formula & symmetry & case & theory & remark & quadrupole coupling eQVzz/h of ²⁷Al [MHz] & net spin on the atom (in its Voronoi cell) [electrons] \\
\hline
wurtzite AlN & - & Be_Al–Sc_Al pair, charge +1, spin 1, about C1 symmetry, nucleus: Al with 4 N at 1.87 to 1.89 Å, 1.89 Å from the atom with the most spin & PBEsol on HSE06 geometries & not a gapped ground state in this method & 4.36 & 0.001 \\
α-Al2O3 & R-3c, #167 & C_O–Zr_Al pair, charge 0, spin 1/2, about C1 symmetry, nucleus: Al with 5 O at 1.83 to 2.07 Å and 1 C at 1.94 Å, 1.94 Å from the atom with the most spin & PBEsol on HSE06 geometries & - & -11.2 & 0.009 \\